Computed values

## monoclinic CdZn2STe2 in #8, neutral vacant Te site (next to 2 Cd and 2 Zn), supercell size: 36 atoms, reference: pure elements
r2SCAN results
formation energy: 2.35 eV

## In5AlN6 in P3m1, neutral In vacancy (site 1 of 5), 36-atom cell, from the pure elements
r2SCAN results
formation energy: 6.42 eV

## rhombohedral CdHgSSe in #160, neutral Cd self-interstitial, supercell size: 28 atoms, reference: pure elements
PET-OMat-S (machine-learned potential) results
formation energy: 0.91 eV

## cubic Co3NiSi8 in #221, neutral vacant Co site, supercell size: 24 atoms, reference: pure elements
SevenNet-l3i5 (machine-learned potential) results
formation energy: 1.87 eV

## monoclinic SnSi3 in #5, neutral vacant Sn site, in the silicon-rich limit, using a cell of 32 atoms
PBE results
formation energy: 2.28 eV

## SiO2 in P1, neutral O vacancy (site 4 of 8), 24-atom cell, O-rich
PBE results
remark: doubtful: it includes the strain energy of another functional's geometry
formation energy: 5.37 eV

## cubic Cs4I3Br in #229, neutral I on the Br site, supercell size: 32 atoms, reference: pure elements
PBE+D3 results
remark: doubtful: it includes the strain energy of another functional's geometry
formation energy: 0.20 eV

## tetragonal Nb2HfO6 in #136, neutral vacant Nb site, supercell size: 36 atoms, reference: pure elements
r2SCAN results
formation energy: 2.25 eV

## orthorhombic AgTaS3 in #63, neutral vacant Ta site, supercell size: 30 atoms, reference: pure elements
PBEsol results
formation energy: 5.69 eV

## rhombohedral Li2TaNbO6 in #146, neutral Nb on the Li site (site 2 of 2), supercell size: 40 atoms, reference: pure elements
MACE-MPA-0+D3(BJ) (machine-learned potential) results
formation energy: 2.36 eV

## hexagonal LiO, neutral Li self-interstitial, in the oxygen-rich limit, using a cell of 32 atoms
PBE results
formation energy: 2.28 eV

## orthorhombic HfTiN2 in #59, neutral vacant Ti site, supercell size: 32 atoms, reference: pure elements
PBEsol results
formation energy: 3.29 eV

## tetragonal Pd5CdAs in #123, neutral vacant Pd site (12-fold site), supercell size: 28 atoms, reference: pure elements
PET-MAD-S 1.6 (machine-learned potential) results
formation energy: 1.20 eV

## rhombohedral Hf3NbC4 in #166, neutral vacant Nb site, supercell size: 32 atoms, reference: pure elements
PBE results
formation energy: 7.21 eV

## triclinic CsSb2Se4 in #2, neutral vacant Sb site (5-fold site), supercell size: 28 atoms, reference: pure elements
PBE results
remark: doubtful: it includes the strain energy of another functional's geometry
formation energy: 1.78 eV

## trigonal Bi2O2S in #164, neutral vacant Bi site, supercell size: 30 atoms, reference: pure elements
PET-OMat-S (machine-learned potential) results
formation energy: 4.29 eV